Calculated properties

Boltzmann equation in r2SCAN+U run on tetragonal TaV2O6(PO4) [P4/n, #85], temperature: 300 finished: mean lattice thermal conductivity at 300 K by the Boltzmann equation in r2SCAN+U = 4.64 W/(m K), lattice thermal conductivity in r2SCAN+U at 300 K in the worst direction = 1.71 W/(m K), ratio of the lattice thermal conductivity in r2SCAN+U at 300 K in the best direction to that in the worst = 3.6, mean width of the phonons, as a share of their frequency, in r2SCAN+U at 300 K = 2.6 %, share of the lattice thermal conductivity that is tunnelling between modes at 300 K by the Boltzmann equation in r2SCAN+U = 11.01 %
harmonic phonons in HSE06 (as a correction to r2SCAN's) run on tetragonal Rb2Cu2TiS4 [P42/mcm, #132] finished: mean phonon frequency by HSE06 = 179 cm⁻¹, zero-point energy by HSE06 = 33.4 meV per atom, lowest phonon among the waves that double the cell (negative if imaginary) by HSE06 = 21 cm⁻¹, top of the phonon spectrum by HSE06 = 464 cm⁻¹, root-mean-square displacement of Cu along one axis at 0 K by HSE06 = 0.0533 Å, mean force constant of Cu by HSE06 = 60 N/m
r²SCAN run on triclinic Ni3Cu2P8 [P-1, #2] finished: shear modulus = 49 GPa, Young's modulus = 124 GPa
r²SCAN run on tetragonal LaDyTi2O5S2 [I4mm, #107] (remark: 4f moments left out) finished: net magnetic moment = 0.00 μB per atom
HSE run on monoclinic Cs2AgIn2GaTe6 [C2/c, #15] finished: calculated least direct gap = 1.97 eV
r²SCAN run on cubic MgNi [Pm-3m, #221], (111) face finished: surface energy = 1.61 J/m²
r²SCAN run on orthorhombic RhSnSbO6 [Cmmm, #65] finished: electronic permittivity by r2SCAN = 5.53
Meep, on r2SCAN run on cubic Sc3MgRu4 [Im-3m, #229] finished: wire grid's extinction ratio at 365 nm = 38.4 dB, wire grid's transmittance at 365 nm = 63 %
r2SCAN+rVV10 run on orthorhombic Cs2BeSnTe4 [Fddd, #70] finished: formation energy = -0.73 eV per atom
r2SCAN+U run on orthorhombic Fe4Sb2O9 [Pbam, #55] finished: formation energy = -1.62 eV per atom
r2SCAN, with independent particles run on rhombohedral Sc4Ru5In [R-3m, #166] finished: film's extinction coefficient k at 365 nm = 2.33, film's refractive index n at 365 nm = 3.35
r2SCAN+D4 run on Bi2CdS4 [R-3m] finished: formation energy = -0.52 eV per atom